DFT results

According to RPBE + harmonic transition-state theory on rescaled rev-vdW-DF2 geometries and vibrations, outward diffusion of N at the Ru(0001) surface (1.7 N atoms/nm², from its most stable site 2.15 to 4.3 Å deep to that up to 2.15 Å deep) has a log10 of the rate constant in s⁻¹ (200 °C) of -3.4, a log10 of the rate constant in s⁻¹ (300 °C) of -0.6 and a log10 of the rate constant in s⁻¹ (400 °C) of 1.4.

According to DFT-r2SCAN, N occupying the oxygen site in amorphous 2:1:3 In-Ga-Zn oxide (O site with Ga–O = 1.87 Å and Zn–O = 1.97, 2.02, 2.20 Å before defect formation, EF = E_CBM, chemical potentials from ½N2 and ½O2) (remark: a learned potential made the glass; not checked against measurements, and a related check on crystals missed; a single hole may be bound too weakly; one site in one model) has a formation energy (charge 0) of 4.62 eV.

At the transition-state theory on ωB97M-V//r2SCAN+rVV10 level, the reaction O-[C3H9Si]* + Hf(NMe2)4 → O-Hf(NMe2)3* + [C3H9Si]NMe2 (Hf(NMe2)4 = tetrakis(dimethylamido)hafnium) at a full inhibitor layer of (dimethylamino)trimethylsilane (bound by SiMe3(NMe2) + H* → SiC3H9* + C2H7N; 2.0 per nm²), less one molecule per cell, on beta-Si3N4 (0001) with 6.0 OH and 6.0 NH groups per nm² (cell footprint 1.50 nm², gas pressure set to 10 Pa) (remark: not checked against measurements; an unconfirmed saddle; the slab has a lower form; with estimated vibrations) shows a log10 of the rate constant of the reaction from the adsorbed state in s⁻¹ (250 °C) of -11.5.

At the ωB97X-D3(BJ) level, gaseous C2F3Br⁻ (doublet, anion of: bromotrifluoroethylene) shows a least positive Hirshfeld charge on one F atom of -0.12 e, a most positive Hirshfeld charge on one F atom of -0.10 e, a least positive Hirshfeld charge on one C atom of -0.14 e, a most positive Hirshfeld charge on one C atom of 0.01 e, a Hirshfeld charge on the Br atom of -0.54 e and a lowest Hirshfeld spin population on one F atom of -0.01.

According to DFT-PBEsol, the band of the O-H stretch of hydrogen-bonded OH bonded to two Hf (one mode per cell) at the reacting site after the step O-H* + SiMe3Cl → O-SiMe3* + HCl on OH-covered monoclinic HfO2(-111) (2.3 terminal OH nm⁻², 2.3 bridging OH nm⁻²) (cell area 1.3 nm²) (remark: such values missed their lab check in r2SCAN+rVV10; the product may have lower forms) has a harmonic wavenumber of 3181 cm-1.

According to r2SCAN on HSE06 geometries, a vacancy of O in cubic Y2O3 (Ia-3) (charge +1, spin 1/2, about C1 symmetry, nucleus: Y with 5 O at 2.21 to 2.31 Å, with the most spin) has a net spin on the atom (in its Voronoi cell) of 0.216 electrons.

According to LAK + Boltzmann transport with a constant mean free path, Y3Cu4Sn4 (#71) (crystal structure from r²SCAN, cell edges a, b, c in order of increasing length) (remark: the same calculation in r2SCAN missed its lab check; so anisotropic that a polycrystal's value can lie far from the mean) has an apparent carrier density from the size of the mean Hall coefficient at 295 K of 0.597 ×10²² cm⁻³ and a Hall mobility at 295 K per nm of mean free path of 3.08 cm²/(V s).

According to DFT-r2SCAN, a vacant O site with 2 N occupying 2 adjacent O sites, near the amorphous Al2O3/amorphous InGaZnO4 interface (distance from interface 2 into the amorphous Al2O3: 0.4 Å) (remark: one site in one model; one charge is only metastable; the defect moves or rebonds away from this site; includes a wider rearrangement of the stack; the same calculation in HSE06 missed its lab check) has a transition level above valence band of amorphous InGaZnO4 (+1/0) of 1.87 eV.

According to PBEsol ΔSCF on r2SCAN+rVV10 geometries, a Cl atom (bonded to Si of the surface) of reacted Si2Cl6 (split into Cl5Si2 (on Si) and Cl (on Si)) on clean Si(100)-p(2×2) with buckled dimers (θ = 0.85 nm⁻²) (remark: its lab check passed, but had no case like this; other products may be lower) has a core-level Cl 2p3/2 binding energy (from the vacuum level of the adsorbate-free surface, calibrated to one measured line) of 203.95 eV.

According to DFT-HSE06, the point defect Si_Al in α-Al2O3 (charge 0, spin 1/2, about C3 symmetry, nucleus: Al with 6 O at 1.80 to 1.98 Å, 3.7 Å from the atom with the most spin, mean of 3 alike) (remark: this charge is never the stable one; the isotropic part lacks core polarization) has a principal ²⁷Al hyperfine value (smallest in size) of 10.4 MHz, a principal ²⁷Al hyperfine value (middle in size) of 11.1 MHz and a principal ²⁷Al hyperfine value (largest in size) of 13.4 MHz.

According to harmonic transition-state theory on RPBE//rev-vdW-DF2, *CHC + *O → *C2 + *OH on Mo(321) has a log10 of the forward rate constant in s⁻¹ (200 °C, per site at unit coverages) of -2.2, a log10 of the forward rate constant in s⁻¹ (300 °C, per site at unit coverages) of 0.4, a log10 of the forward rate constant in s⁻¹ (400 °C, per site at unit coverages) of 2.3 and a log10 of the backward rate constant in s⁻¹ (300 °C, per site at unit coverages) of 3.6.

According to LAK on r2SCAN geometries, an O atom (bonded to 3 In and 1 Zn; 3.62 Å from the defect) at an O vacancy holding two H (charge +2; as one H on metal and a hydroxyl; the missing O was bonded to 3 In and 1 Zn; nearest metals Zn at 1.9 Å, In at 2.1 Å, In at 2.2 Å, In at 2.4 Å and In at 3.6 Å) in a-In–Ga–Zn–O with cation ratio In:Ga:Zn = 4:1:1 (remark: such values missed their lab check; a learned potential made the glass) has a quadrupole coupling C_Q of ¹⁷O of -2.55 MHz.

At the rev-vdW-DF2 level, the reaction AlH(Cp)* → AlH* + (Cp)* on Al/Ni-terminated NiAl(110) (remark: the barrier may be too low, as DFT didn't follow the whole path) shows a Al-C distance in the transition state (breaking bond) of 3.08 Å, a magnitude of the transition state's imaginary frequency (rigid slab) of 25 cm-1, a net Bader charge on the adsorbate in the transition state of -0.15 e and a zero-point correction to the forward barrier of -0.10 eV.

According to r2SCAN-D4//ωB97X-D3(BJ), the gas-phase ion-pair formation e⁻ + MoO2Cl2(SMe2) → MoOCl2(SMe2)⁺ + O⁻ + e⁻ (remark: not checked against measurements) has a thermochemical threshold energy at 0 K of 11.34 eV.

According to r2SCAN ΔSCF, an O atom (neighbours Zn at 1.93 Å (which has 4 O), Zn at 2.02 Å (4 O), Zn at 2.05 Å (4 O), In at 2.26 Å (5 O); 3.93 Å from the defect) at an O vacancy holding one H (charge -1; as H on metal; the missing O was bonded to 3 In and 1 Ga; nearest metals Ga at 1.6 Å, In at 2.2 Å, In at 2.4 Å, In at 2.5 Å and Ga at 3.4 Å) in amorphous In-Ga-Zn oxide (In:Ga:Zn = 2:1:2) (remark: not checked against measurements; a learned potential made the glass; the structure isn't a minimum in HSE06; it may ionize in a larger cell; metals trap two of the electrons, and in HSE06 such forms are almost never as stable as charge +1; without the cell's charged background, about 0.2 eV higher per unit of positive charge) has a core-level O 1s binding-energy shift (relative to its element's mean in the defect-free film) of -0.78 eV.

According to DFT-HSE06, the point defect Au_Ga in InGaZnO4 (#10) (Ga and Zn ordered in rows, charge +1, spin 1/2, about Cs symmetry, nucleus: In with 6 O at 2.13 to 2.23 Å, 4.85 Å from the atom with the most spin, mean of 2 alike) (remark: the isotropic part lacks core polarization) has an isotropic ¹¹⁵In hyperfine coupling a of -4.64 MHz and an axial ¹¹⁵In hyperfine coupling b (A∥ = a + 2b) of 0.28 MHz.